{"formula": "VNiGeSi", "sg": "Pm", "xc": "SevenNet-0 (machine-learned potential)", "isotropic shear modulus μ (Hill approximation) [GPa]": 46.80, "Hill-averaged Young's modulus [GPa]": 128.0, "Poisson's ratio (Hill)": 0.367, "isotropic aggregate V_P [km s⁻¹]": 5.954, "isotropic aggregate V_S [km s⁻¹]": 2.730, "Debye temperature from elastic constants [K]": 380.9}
{"formula": "B2 CsCl", "case": "+1% biaxial strain in the (001) plane", "xc": "DFT (LDA)", "static relative permittivity": 8, "measured": "unstrained CsCl (Pm-3m): static permittivity = 7.2 (infrared reflectivity oscillator fit)"}
{"formula": "Cu2BiSbS4", "sg": "P21/m", "xc": "PBE+D3(BJ)", "V/N [Å^3/atom]": 21}
{"formula": "GeSiCSn", "sg": "P3m1", "xc": "DFT (LDA)", "ΔH_f [eV per atom]": 0.4}